Crystal  Space group  Case  Theory  Result
Ta3V3N10  Amm2, No. 38  -0.5% (001) biaxial strain  GGA-PBEsol  calculated bandgap energy 0.4 eV
CoNiPd2  P-6m2  -  MACE-MPA-0 (machine-learned potential)  E_f 0.1 eV atom⁻¹
CeNi2In  Fm-3m, No. 225  -  GGA-PBEsol  D_calc 9.047 g/cm^3; ⟨d_NN⟩ 2.810 Å; a-axis lattice constant 6.490 Å; mean bond length between the Ni site and its 8 nearest neighbours 2.810 Å
Hf2Zr2S7Se  P3m1  -1% uniaxial strain along [0001]  rev-vdW-DF2  hole eff. mass (directional harmonic avg.) 0.301 m_e; E_strain 0.389 meV per atom; uniaxial stress σ (positive in tension) -0.426 GPa
Pb2CdSnS4  P4mm, No. 99  (001)-plane biaxial strain: +1.5%, cell clamped out of plane  GGA-PBEsol  E_strain 4.530 meV per atom; mean in-plane normal stress in the tension-positive convention 2.114 GPa
Ni3Ag2Cu2  C2/m  -  SOGGA  density of states N(E) averaged over approximately E_F ± 0.2 eV 0.853 states/eV per atom; spin polarisation in the vicinity of the Fermi level -48.77 %; maximum local spin moment 0.414 μB
CaCu6As2  P4/mmm  -  revTPSS  density of states N(E) averaged over approximately E_F ± 0.2 eV 0.323 states/eV per atom
YSc2In2N5  C2/c, No. 15  -  GGA-PBEsol  atomic volume 12 Å³ per atom